- AlAsGaN [Pmn2₁]: MACE-MPA-0 (machine-learned potential) formation enthalpy -0.38 eV per atom
- VZrCrRu [P4mm]: MACE-MPA-0 (machine-learned potential) lowest Γ-point phonon frequency excluding acoustic modes (imaginary reported as negative) 87.96 cm^-1
- AgSeTeY [Cmm2]: optB88-vdW formation enthalpy -1.14 eV per atom
- Ta-Ru compound TaRu₃ [P6₃/mmc]: DFT-PBEsol D_calc 14.03 g cm⁻³, average nearest-neighbor distance ⟨dNN⟩ 2.690 Å, cell length a 5.524 Å, c 4.338 Å, mean bond length between the Ta site and its 12 nearest neighbours 2.729 Å
- CHf₂O [I4₁/amd]: DFT-HSE06 calculated band gap 0.00 eV
- Cd3HgTl4Cl4 [I-42m], +2.4% biaxial strain in the (001) plane: DFT-r2SCAN (remark: doubtful) near-Fermi-level density of states (DOS, window half-width ≈ 0.4 eV) 0.088 states/eV per atom
- MgTi₃C (magnesium titanium carbide) [Pm3̄m]: DFT-PBEsol lowest Γ-point phonon frequency excluding acoustic modes (imaginary reported as negative) 216.1 cm^-1, electron-phonon coupling constant λ 0.297, mean free path le of conduction electrons at 300 K 4.348 nm
- Nb₂HfC₃ (niobium hafnium carbide) [Immm]: DFT-r2SCAN cell volume per atom 11.6 A^3/atom
- Ta-Cu-Pt-Pd compound TaCuPtPd [I4̄m2]: DFT-HSE06 near-Fermi-level density of states (DOS, window half-width ≈ 0.2 eV) 0.759 states/eV per atom, mean Fermi speed 2.788 10⁵ m/s
- AsTe₂Tl [R3m]: DFT-r2SCAN lowest Γ-point phonon frequency excluding acoustic modes (imaginary reported as negative) 37.92 cm^-1
- Ca-Y-Rh compound CaYRh₂ [Fm3̄m]: DFT (LDA) cell volume per atom 18.4 A^3/atom
- L12 FePd₃ [Pm3̄m], biaxial ε∥ = +1.5%, (110) plane: OFR2 near-Fermi-level density of states (DOS, window half-width ≈ 0.2 eV) 0.817 states/eV per atom, mean Fermi speed 3.220 10⁵ m/s, spin polarization near EF -45.65 %, largest on-site spin moment 3.326 Bohr magnetons, strain energy 6.229 meV/atom, average in-plane normal stress (+ tensile, − compressive) 4.742 GPa; vs experimental value: unstrained FePd3 (Cu3Au type, Pm-3m): ordered moment = 2.7 μB (for Fe)
- Li₃PSe₃Te [Cm], biaxial ε∥ = +0.75%, (100) plane: BLYP cell volume per atom 26.7 A^3/atom
- AgCdCuS₄Sn [I4̄]: PET-OMat-S (machine-learned potential) cell volume per atom 23.4 A^3/atom
- Mo₂CoP (molybdenum cobalt phosphide) [Amm2]: DFT-PBEsol cell volume per atom 13.0 A^3/atom
- TaPt5 [C2/m], -1.5% biaxial strain in the (001) plane: DFT-r2SCAN cell volume per atom 15.3 A^3/atom
- LuGaAl2Se6 [R3m]: MACE-MPA-0+D3(BJ) (machine-learned potential) C44 10.97 GPa, Poisson's ratio νH in the Hill approximation 0.308, polycrystalline longitudinal sound velocity 3.532 km/s, transverse sound velocity vt of the polycrystalline aggregate 1.862 km/s, Debye temperature from elastic wave velocities 214.8 K
- BeSeTe₃Zn₃ [Amm2]: mBEEF formation enthalpy -0.56 eV per atom
- MoPt4 [I4/m]: DFT (LDA) near-Fermi-level density of states (DOS, window half-width ≈ 0.2 eV) 0.884 states/eV per atom
- CdY₃C (cadmium yttrium carbide) [Pm3̄m], cell parameters taken from MgY₃C: DFT-HSE06 calculated band gap 0.00 eV
- CSi₄Sn [Imm2], P = 12 GPa: DFT-r2SCAN near-Fermi-level density of states (DOS, window half-width ≈ 0.2 eV) 0.205 states/eV per atom
- PtS₃Se₃Sn₂ [P3m1]: HISS calculated Eg (direct) 2.113 eV
- Sr-Pd-In compound Sr₂Pd₃In [R3̄m], cell parameters taken from Ca₂Pd₃In: DFT-r2SCAN near-Fermi-level density of states (DOS, window half-width ≈ 0.2 eV) 0.391 states/eV per atom
- AlB (aluminum boride) [R3m]: r2SCAN+SOC calculated band gap 0.00 eV